crystal & symmetry & system & method & remark & result \\
\hline
Sc4AlBiN2 & Amm2 & - & PET-OMAD-S (machine-learned potential) & - & mean atomic volume 16.5 A^3/atom \\
orthorhombic AlSe2Y3 & Immm & - & r2SCAN+rVV10 & - & theoretical band gap E_g 0.00 eV \\
tetragonal Al3Ni2Ru3Ti2(110) surface & P4mm & 8.5-Å-thick slab & DFT-r2SCAN & - & E_surf 2.23 J m-2 \\
trigonal ordered Rb0.5K1.5NaAs(11-20) surface & P3m1 & 10.6-Å-thick slab & HLE16 & - & ionization potential (IP) 2.77 eV \\
cristobalite-type germanium dioxide & P41212 & Se at the O position (SeO), 1 out of 16 & vdW-DF-cx & doubtful: it includes the strain energy of another functional's geometry & substitutional energy 2.98 eV \\
LaAuS2 & C2/m & (010) surface, 6.9 Å film & DFT-HSE06 & - & electron affinity (EA) 3.01 eV \\
trigonal AlBInP3 & P3m1 & - & DFT-PBEsol & - & lowest optical phonon frequency at Γ (imaginary shown as negative) 59.23 cm-1 \\
trigonal FeINaO6 & P312 & - & r2SCAN+rVV10 & - & net magnetization 0.22 μ_B/atom \\
tetragonal ordered Cd0.2Hg0.4Zn0.4Te & I-4m2 & - & DFT-PBEsol & without LO-TO splitting & highest phonon wavenumber at q = 0 (without LO–TO splitting) 181 cm-1 \\
LiSrHTa2O7 & Ama2 & - & DFT-HSE06 & - & formation energy -2.74 eV per atom \\
Ga4Al2PAs5 & R3 & Bi substituting for As (site 2 of 3), 1 in 20 & DFT-r2SCAN & - & unit-cell parameter a 6.912 Å; cell parameter along the c axis 19.73 Å; average bond length at the dopant site (4 nearest neighbors) 2.653 Å; change in average atomic volume 1.396 % \\
tetragonal protactinium tetrachloride (PaCl4) & I41/amd & (001) surface plane, 5.6-Å-thick slab & PBEsol+SOC & doubtful & E_surf 0.12 J m-2 \\